C6H20CuMnO16 (P-1) was studied in r2SCAN+U+rVV10, where its effective density of valence states at 300 K equals 8.5e+20 per cm³, its distance to the next valence band of its spin equals 0.01 eV and its distance to the valence top of the other spin equals 0.38 eV. Rb2PbUSe4 (P2/m) was studied in r2SCAN+rVV10, where its sizes of spin moments (with spin-orbit coupling, U) equals 1.89 μB. Within r2SCAN, MgCa3O4 (Pmmm) is found to have a bulk over shear modulus of 1.45, a longitudinal sound speed of 8.41 km/s, a transverse sound speed of 5.04 km/s, a mean sound speed of 5.58 km/s, a Debye temperature of 711 K and a minimum lattice thermal conductivity of 1.9 W/(m K). SmLaNa2S4 (P2/m) was studied in HSE06 (remark: 4f levels left out), where its calculated band gap equals 3.22 eV.